We ran r2SCAN+rVV10 on MoS2 monolayer in contact with TiSe2 and found that its unrelaxed separation energy per unit area is 0.280 J/m², its out-of-plane spacing between the 2D layer and the electrode is 3.376 Å, its WF of the contact is 5.524 eV and its vacuum level (VL) shift due to the added sheet is -0.070 eV. We ran r2SCAN+rVV10 on GaS monolayer in contact with graphite and found that its unrelaxed separation energy per unit area is 0.285 J/m², its out-of-plane spacing between the 2D layer and the electrode is 3.413 Å, its WF of the contact is 4.338 eV and its vacuum level (VL) shift due to the added sheet is 0.201 eV. We ran r2SCAN+rVV10 on WSe2 monolayer in contact with Nb2CS2 and found that its unrelaxed separation energy per unit area is 0.380 J/m², its out-of-plane spacing between the 2D layer and the electrode is 3.148 Å, its WF of the contact is 5.790 eV and its vacuum level (VL) shift due to the added sheet is -0.457 eV. We ran r2SCAN+rVV10 on SnSe2 monolayer in contact with Tl(0001) and found that its unrelaxed separation energy per unit area is 0.752 J/m², its out-of-plane spacing between the 2D layer and the electrode is 2.722 Å, its WF of the contact is 3.697 eV and its vacuum level (VL) shift due to the added sheet is 1.375 eV. When HfS2 monolayer in contact with Tl(10-10) is calculated with r2SCAN+rVV10, the unrelaxed separation energy per unit area is 0.485 J/m², the out-of-plane spacing between the 2D layer and the electrode is 2.796 Å, the WF of the contact is 3.677 eV and the vacuum level (VL) shift due to the added sheet is 1.382 eV. When monolayer WS2 on Pb(111) is calculated with r2SCAN+rVV10, the unrelaxed separation energy per unit area is 0.403 J/m², the out-of-plane spacing between the 2D layer and the electrode is 3.325 Å, the WF of the contact is 3.833 eV and the vacuum level (VL) shift due to the added sheet is 0.433 eV. When monolayer ZrS3 on As(0001) is calculated with r2SCAN+rVV10, the unrelaxed separation energy per unit area is 0.282 J/m², the out-of-plane spacing between the 2D layer and the electrode is 3.348 Å, the WF of the contact is 4.291 eV and the vacuum level (VL) shift due to the added sheet is 0.497 eV. We ran r2SCAN+rVV10 on BiOI monolayer in contact with Pd(100) and found that its unrelaxed separation energy per unit area is 1.093 J/m², its out-of-plane spacing between the 2D layer and the electrode is 2.281 Å, its WF of the contact is 5.124 eV and its vacuum level (VL) shift due to the added sheet is -0.615 eV. We ran r2SCAN+rVV10 on GaSe monolayer in contact with RhTe2 and found that its unrelaxed separation energy per unit area is 0.257 J/m², its out-of-plane spacing between the 2D layer and the electrode is 3.491 Å, its WF of the contact is 5.196 eV and its vacuum level (VL) shift due to the added sheet is -0.409 eV. When monolayer HfS2 on Sn(100) is calculated with r2SCAN+rVV10, the unrelaxed separation energy per unit area is 0.400 J/m², the out-of-plane spacing between the 2D layer and the electrode is 3.214 Å, the WF of the contact is 4.196 eV and the vacuum level (VL) shift due to the added sheet is 0.922 eV.